Computed values

With RPBE, we obtain for an O vacancy near the interface of amorphous SiO2 on amorphous InGaZnO4 (0.8 Å into the amorphous InGaZnO4 from interface 1, total charge 0, reaction: among the atoms of the O vacancy + H2, a step that breaks Ga-H, In-O, In-O, In-Si and O-H and forms Ga-H, In-O, In-O and Si-H) (remark: one path at one site in one model; not checked against measurements) a reaction energy (final less initial state) of -0.11 eV. With r²SCAN, we obtain for oxygen vacancy near the a-HfO2/a-InGaZn4O7 interface (1.8 Å into the amorphous HfO2 from interface 2, total charge +1, reaction: H in the O vacancy → the vacancy + H on a nearby anion) (remark: one path at one site in one model; the products have a lower arrangement; not checked against measurements) a reaction energy (final less initial state) of -0.36 eV. Calculations on •Si≡(Ge,O,Si) dangling bond near the interface of the HfO2/SiO2/Si0.75Ge0.25(001) stack with the Si0.75Ge0.25 strained to Si (0.6 Å into the Si0.75Ge0.25 from interface 1, the upper (001) face of Si0.75Ge0.25 against SiO2, total charge 0, reaction: among the atoms of Si-Cl + H2O, a step that breaks Si-Cl and O-H and forms Si-O, Hf-Cl and O-H) with r²SCAN (remark: one path at one site in one model; not checked against measurements) yield a reaction energy (final less initial state) of -2.02 eV. Calculations on a regular Si-O bond near the interface of SiO2 on the polar faces of 4H-SiC (0.1 Å into the amorphous SiO2 from interface 1, the Si face, (0001), of 4H-SiC against SiO2, total charge 0, reaction: Si-O + H2O → Si-OH + H-O) with RPBE (remark: one path at one site in one model; the bonds that change differ from those named; not checked against measurements) yield a reaction energy (final less initial state) of 4.79 eV. With r2SCAN+rVV10, we obtain for Si DB with Si_2O backbonding near the Al2O3/Si(001) interface (0.6 Å into the Si from interface 1, the upper (001) face of Si against Al2O3, total charge 0, reaction: Si• + HF → Si-F + H) (remark: one path at one site in one model; the released atom ends up bonded, not free; not checked against measurements) a reaction energy (final less initial state) of -0.23 eV. Calculations on near-interface V_N, Si3N4 on the polar faces of GaN (6.0 Å into the GaN from interface 2, the N face, (000-1), of GaN against Si3N4, total charge +1, reaction: the N vacancy + H2 → 2 H on its cations) with r²SCAN (remark: one path at one site in one model; the H2 is bound to the site; not checked against measurements) yield a reaction energy (final less initial state) of -1.86 eV. Calculations on a Si dangling bond (backed by three Si, a centre of the Pb family) near the interface of SiO2 layer on Si(110) (0.7 Å into the Si from interface 2, total charge 0, reaction: Si• + HF → Si-F + H) with r²SCAN (remark: one path at one site in one model; the released atom ends up bonded, not free; an end point may not be fully relaxed; the path dips below its start; not checked against measurements) yield a reaction energy (final less initial state) of -0.36 eV. With HISS, we obtain for an unsaturated bond on a C atom bonded to three Si atoms, close to the interface of Al2O3 on 4H-SiC(0001) (1.0 Å into the 4H-SiC from interface 2, the C face, (000-1), of 4H-SiC against Al2O3, total charge +1, reaction: among the atoms of C-H + H on an anion, a step that breaks C-H, O-Al and O-H and forms C-H, O-H and Al-O) (remark: one path at one site in one model; not checked against measurements) a reaction energy (final less initial state) of 0.52 eV. With HSE06, we obtain for normal O site near the interface of an amorphous Al2O3 film on amorphous InGaZn4O7 (1.0 Å into the amorphous InGaZn4O7 from interface 1, total charge +1, reaction: among the atoms of O-H, a step that breaks Zn-O and O-H and forms In-O and O-H) (remark: one path at one site in one model; not checked against measurements) a reaction energy (final less initial state) of 0.69 eV. Calculations on a Ga dangling bond (backed by two As and one O) near the interface of Al2O3 on Ga-terminated GaAs(001) (0.8 Å into the GaAs from interface 1, the upper cation-terminated (001) face of GaAs against Al2O3, total charge 0, reaction: Ga-H + HF → Ga-F + H2) with r2SCAN+rVV10 (remark: one path at one site in one model; the start is hardly a minimum; the products have a lower arrangement; not checked against measurements) yield a reaction energy (final less initial state) of -1.38 eV. Calculations on a Si dangling bond (backed by two Si and one Ge, a model of the Pb1 centre) near the interface of SiO2 on Si0.75Ge0.25(001) pseudomorphic to Si (1.0 Å into the Si0.75Ge0.25 from interface 1, total charge 0, reaction: Si• + HCl → Si-Cl + H) with r²SCAN (remark: one path at one site in one model; not checked against measurements) yield a reaction energy (final less initial state) of 1.33 eV. With r2SCAN+rVV10, we obtain for a regular Si-O bond near the interface of orthorhombic Hf0.5Zr0.5O2(100) on amorphous SiO2 (0.6 Å into the amorphous SiO2 from interface 1, total charge 0, reaction: among the atoms of Si-O + HF, a step that breaks Hf-O, Hf-O, Si-O, Si-F and O-H and forms Hf-O, Hf-O, Si-F, Si-O and O-H) (remark: one path at one site in one model; may include a change elsewhere in the stack; not checked against measurements) a reaction energy (final less initial state) of 1.97 eV. Calculations on a normal As-As bond close to the interface between Al2O3 and the As-terminated In0.5Ga0.5As(001) surface (1.2 Å into the In0.5Ga0.5As from interface 1, the upper As-terminated (001) face of In0.5Ga0.5As against Al2O3, total charge 0, reaction: among the atoms of As-As + H2O, a step that breaks As-Al and O-H and forms As-H) with HISS (remark: one path at one site in one model; not checked against measurements) yield a reaction energy (final less initial state) of -0.52 eV. With HSE06, we obtain for a regular Al-O bond near the interface of Al2O3 on Al0.25Ga0.75N(0001) (1.6 Å into the amorphous Al2O3 from interface 1, the Ga face, (0001), of Al0.25Ga0.75N against Al2O3, total charge 0, reaction: among the atoms of Al-O + HF, a step that breaks O-Al, Al-F, O-H and Al-F and forms O-H, O-Al, Al-F and Al-F) (remark: one path at one site in one model; not checked against measurements) a reaction energy (final less initial state) of 2.08 eV. With HISS, we obtain for an O vacancy near the interface of a HfO2 and SiO2 bilayer on Si(001), HfO2 outermost (1.1 Å into the amorphous HfO2 from interface 2, the first interface of SiO2 with HfO2, total charge 0, reaction: the O vacancy + H2 → 2 H on its cations) (remark: one path at one site in one model; the start was held apart, and is no minimum; the H2 is bound to the site; not checked against measurements) a reaction energy (final less initial state) of -2.62 eV. Calculations on intact Zr–O bond near the amorphous ZrO2/amorphous SiO2 interface (2.1 Å into the amorphous ZrO2 from interface 1, total charge 0, reaction: Zr-O + H2O → Zr-OH + H-O) with RPBE (remark: one path at one site in one model; the bonds that change differ from those named; an end point may not be fully relaxed; may include a change elsewhere in the stack; the path dips below its end; not checked against measurements) yield a reaction energy (final less initial state) of 1.02 eV.